Computed values

When a Zn atom (bonded to 5 O; to 6 O without the defect; 3.00 Å from the defect) at interstitial H (charge -1; as H on metal; nearest metals Ga at 1.7 Å, Zn at 1.8 Å, Ga at 2.2 Å, Zn at 3.0 Å and Ga at 3.1 Å) in non-crystalline Ga-Zn oxide of metal composition Ga:Zn = 2:1 is calculated with r2SCAN (remark: not checked against measurements; a learned potential made the glass; usually not the lowest form at this charge; without the cell's charged background, about 0.2 eV higher per unit of positive charge; with the core hole its sign may differ), the initial-state Zn 1s core-level shift (CLS) from the mean Zn binding energy in the defect-free film is -0.07 eV and the initial-state ΔBE(Zn 1s) vs. the same atom without the defect is -0.09 eV.